First-principles data

| Formula | Space group | Case | measured | Functional | Remark | Result |
|---|---|---|---|---|---|---|
| SnHfO4 | P-42_1m | - | - | rVV10 | - | calculated energy gap 2.6 eV |
| Nb5Al2C3 | R-3m | - | - | SevenNet-l3i5 (machine-learned potential) | - | atomic volume 14 A^3/atom |
| SnWO5 | I4mm | at 6 GPa | - | PBE | - | volume change -5.439 % |
| D03 Mn3Ga | - | spins ferromagnetic | - | PBEsol | - | E_f 0.0 eV per atom |
| AgInS2 (AIS) | Pmn2_1 | - | AgInS2 (chalcopyrite, I-42d): density 5 g/cm³ (low-temperature form) | r2SCAN | - | calculated density 4.775 g/cm3; mean NN distance 2.448 Å |
| TaVS5 | Pm | at 1.5 GPa | - | LDA | - | calculated energy gap 0.0 eV |
| B4N3As | Pmm2 | +0.5% biaxial strain in the (100) plane | - | PBEsol | - | density of electronic states g(E) within roughly 0.2 eV on either side of the Fermi level 0.052 states/eV per atom; E_strain 0.620 meV atom⁻¹; average of the two in-plane principal stresses (tension taken as positive) 3.271 GPa |
| HfTiS4 | P-4m2 | at 8 GPa | - | mBJ | - | calculated direct band gap 0.974 eV |
| Ti2Rh5Co2Al5 | P4mm | - | - | SevenNet-l3i5 (machine-learned potential) | - | K0 202 GPa |
| CrMnB8 | C2/m | -1.2% uniaxial strain along [100] | - | PBE | - | density of electronic states g(E) within roughly 0.2 eV on either side of the Fermi level 0.158 states/eV per atom; electron spin polarization in an energy window around EF 27.03 %; max. atomic spin moment ms 0.624 μB; E_strain 1.846 meV atom⁻¹; uniaxial stress (tension positive) -6.631 GPa |
| ordered Mg0.5Hg0.5S | P-4m2 | - | - | PET-OMat-S (machine-learned potential) | without LO-TO splitting | maximum zone-center phonon frequency (no LO-TO splitting) 332 cm⁻¹ |
| Cr2GeO4F2 | Pnma | on the lattice of V2GeO4F2 | - | r2SCAN | - | max. atomic spin moment ms 2.396 μB |